| Formula | Space group | Case | Functional | Remark | Resistivity from phonons at 300 K (in the basal plane) [μΩ cm] | Resistivity from phonons at 300 K (along c) [μΩ cm] | Electron-phonon coupling constant λ | Electrons' mean free path at 300 K [nm] | measured |
|---|---|---|---|---|---|---|---|---|---|
| TiNbZn6 | P4/mmm | - | r²SCAN | - | 22.24 | 28.37 | 0.284 | 6.670 | - |
| WNi$_2$Au | P4/mmm | - | r²SCAN | - | 8.860 | 10.18 | 0.278 | 11.50 | - |
| TiZr$_5$C$_3$ | R3 | - | r²SCAN | - | 33.15 | 58.60 | 0.219 | 6.814 | - |
| V$_3$Mo$_3$Ge$_2$Si | P$\bar{6}$2m | fixed Ti$_3$Mo$_3$Ge$_2$Si cell | GGA-PBEsol | - | 218.0 | 97.92 | 0.657 | 1.707 | - |
| Nb5W3 | P4/mmm | - | r²SCAN | - | 8.904 | 14.73 | 0.635 | 7.521 | - |
| MgZr$_6$Sn | P$\bar{6}$m2 | - | GGA-PBEsol | doubtful | 71.29 | 51.71 | 0.128 | 8.959 | - |
| Y$_2$Rh$_3$Si | R$\bar{3}$m | - | r²SCAN | - | 37.66 | 15.44 | 0.465 | 6.140 | - |
| Ta$_2$AlC MAX phase | P6$_3$/mmc | - | GGA-PBEsol | - | 9.595 | 48.81 | 0.303 | 10.80 | resistivity = 23 μΩ cm (273 K) |
| Mo$_3$Si$_4$ | I4/mmm | - | GGA-PBEsol | - | 37.01 | 38.22 | 0.182 | 11.09 | - |
| SbCu | P6$_3$/mmc | - | GGA-PBEsol | - | 10.96 | 10.64 | 0.572 | 8.275 | - |
| MoIr$_2$Si$_2$ | P$\bar{3}$m1 | - | r²SCAN | - | 24.76 | 28.64 | 0.736 | 3.737 | - |
| MgZrRuAg | P4mm | fixed MgZrRuRh cell | r²SCAN | - | 20.20 | 20.12 | 0.329 | 7.559 | - |
| Y3C | R-3c | - | r²SCAN | doubtful | 264.2 | 289.7 | 1.024 | 0.852 | - |
| Zr$_2$PdAuCu$_2$In$_2$ | P$\bar{4}$m2 | fixed Zr$_2$PdNiCu$_2$In$_2$ cell | GGA-PBEsol | - | 17.25 | 18.84 | 0.221 | 11.95 | - |
| SrZn$_3$Ag$_2$ | P6/mmm | fixed SrAu$_3$Ag$_2$ cell | r²SCAN | - | 23.86 | 14.17 | 0.696 | 6.441 | - |
| Ni$_3$ZnAl$_2$ | P4/mmm | - | r²SCAN | - | 7.080 | 7.344 | 0.271 | 14.15 | - |
| Ti$_3$N$_2$ | R$\bar{3}$c | - | r²SCAN | - | 51.12 | 34.72 | 0.366 | 4.915 | - |
| Cu$_6$InSn | P$\bar{6}$m2 | - | r²SCAN | - | 7.545 | 6.129 | 0.338 | 13.32 | - |
| PdZn$_3$ | P6$_3$/mmc | - | r²SCAN | - | 8.569 | 6.083 | 0.422 | 12.14 | - |
| TaVCN | P$\bar{3}$m1 | - | r²SCAN | doubtful | 65.86 | 139.7 | 0.904 | 1.500 | - |
| MgPt$_6$Sn | P4/mmm | - | r²SCAN | - | 28.59 | 28.23 | 0.463 | 4.565 | - |
| CuO | P4$_2$/mmc | [001] axis strained uniaxially by +2.4% | r²SCAN | - | 48.32 | 22.19 | 0.439 | 3.601 | - |
| Al$_2$B | P$\bar{3}$m1 | - | GGA-PBEsol | - | 4.436 | 7.261 | 0.473 | 15.54 | - |
| NiAl$_2$ | I4/mcm | - | GGA-PBEsol | - | 7.081 | 13.95 | 0.430 | 11.82 | - |
| SrPdZn | P$\bar{6}$m2 | - | r²SCAN | - | 8.161 | 19.94 | 0.251 | 14.82 | - |
| Mg$_3$Sc$_4$Zr | P4/mmm | - | r²SCAN | - | 39.88 | 124.3 | 0.483 | 4.630 | - |
| V$_2$TaSi$_2$ | P4/mbm | - | GGA-PBEsol | doubtful | 79.84 | 110.6 | 1.155 | 1.377 | - |
| NbZn2Ag | P4/mmm | on the lattice of NbAu2Ag | r²SCAN | - | 18.54 | 32.93 | 0.503 | 6.296 | - |
| TaIrGe | P$\bar{6}$m2 | fixed HfIrGe cell | GGA-PBEsol | - | 32.28 | 29.25 | 0.236 | 9.992 | - |
| BaAgO$_2$ | P4/mmm | - | GGA-PBEsol | - | 13.12 | 1304 | 0.270 | 12.36 | - |
| Ti$_4$V$_2$CN$_5$ | P3m1 | - | r²SCAN | - | 97.20 | 98.89 | 0.511 | 2.657 | - |
| YCuZnAl | R3m | - | r²SCAN | - | 19.07 | 40.78 | 0.483 | 6.950 | - |